DFT results

Q: What does LDA give for Ti5MoC4Si2 (P3m1)?
A: The DOS within ~0.4 eV of EF is 0.324 states/eV per atom.

Task: estimate the HISS result for TaMo3Se6Te2 (Cm).
Answer: DOS within ~0.4 eV of EF 0.268 states/eV per atom

Task: estimate the GGA-PBEsol result for neutral V_{Ag} in Ca3Pd7Ag2 intermetallic (C2/m) (calculated in a cell of 36 atoms) (remark: doubtful: it relaxed to a cell whose proportions differ from the given one's by over 8%).
Answer: DOS within ~0.4 eV of EF 0.489 states/eV per atom

Task: estimate the HSE06 result for Mg_{In} (site 2 of 2) in CaIn2SnTe4 (calcium indium tin telluride) (P2/m) (on 1 of 8 sublattice sites).
Answer: DOS within ~0.4 eV of EF 0.324 states/eV per atom

Q: What does GGA-PBEsol give for Ti4PdAu intermetallic (P4/mmm)?
A: The DOS within ~0.4 eV of EF is 0.766 states/eV per atom, the Voigt–Reuss–Hill shear modulus is 54.66 GPa, the isotropic Young's modulus in the Voigt–Reuss–Hill (VRH) scheme is 146.3 GPa, the elastic stiffness constant C11 is 228.4 GPa, the elastic stiffness constant C12 is 96.75 GPa and the elastic stiffness constant C13 is 139.1 GPa.

Task: estimate the r²SCAN result for a neutral Y vacancy (site 2 of 3) in La3Y5S8 (R-3m) (32-atom cell).
Answer: DOS within ~0.4 eV of EF 0.420 states/eV per atom

Q: What does r²SCAN+rVV10 give for neutral V_{Ti} (10-fold site) in Ti3Co5 intermetallic (Pbam) (calculated in a cell of 32 atoms) (remark: doubtful)?
A: The DOS within ~0.4 eV of EF is 0.678 states/eV per atom, the spin polarization ratio near the Fermi energy is -7.23 %, the net spin magnetisation per cell is 17.82 μ_B and the largest on-site spin moment is 2.154 μ_B.

Q: What does r²SCAN+SOC give for Au_{Pd} (site 2 of 3) in YSc4Pd5 intermetallic (P4/mmm) (on 1 of 20 sublattice sites)?
A: The DOS within ~0.4 eV of EF is 0.613 states/eV per atom.

Q: What does r²SCAN+D3(BJ) give for La substituting for Ba in Ba2TiRuO6 (Cmmm) (1 in 6)?
A: The DOS within ~0.4 eV of EF is 0.193 states/eV per atom, the spin polarization ratio near the Fermi energy is -83.21 %, the net spin magnetisation per cell is 5 μ_B and the largest on-site spin moment is 1.087 μ_B.

Q: What does BEEF-vdW give for Li3PdGa2Al3 (P-62m)?
A: The DOS within ~0.4 eV of EF is 0.297 states/eV per atom.

Q: What does r²SCAN+D3(BJ)-ATM give for Pd2CuSn intermetallic (P4/mmm)?
A: The DOS within ~0.4 eV of EF is 0.387 states/eV per atom.

Q: What does OFR2 give for La3Pt9ZnB2 (P-3m1)?
A: The DOS within ~0.4 eV of EF is 0.238 states/eV per atom.